Computed values

Task: estimate the PET-OMat-S (machine-learned potential) result for PtCoRu2Si8 (No. 160).
Answer: arithmetic mean of the Voigt and Reuss shear moduli 39.22 GPa, VRH Young's modulus 108.8 GPa, elastic stiffness c11 205.2 GPa, elastic stiffness c12 125.2 GPa, elastic stiffness c13 145.1 GPa and elastic stiffness c33 217.9 GPa